Calculated properties

wolframite-type ferrous tungstate | HSE06 (remark: in its own antiferromagnetic order) | magnetic moment per atom 0.0 μB per atom
trinickel phosphide [I4̄] | optB88-vdW | magnetic moment per atom 0.0 μB per atom
cobalt thiophosphate [C2/m] | vdW-DF-cx | magnetic moment per atom 0.0 μB per atom
TiFe [Pm3̄m] | OFR2 | magnetic moment per atom 0.0 μB per atom
ruthenia [P4₂/mnm] | r2SCANh (remark: in its own antiferromagnetic order) | magnetic moment per atom 0.0 μB per atom
dithorium trisulfide [Pnma] | AM05 | magnetic moment per atom 0.0 μB per atom
blue bronze K₃Mo₁₀O₃₀ | LDA | magnetic moment per atom 0.0 μB per atom
D019 Sc₃In | BLYP | magnetic moment per atom 0.3 μB per atom [expt.: saturation moment per atom = 0.0413 μB]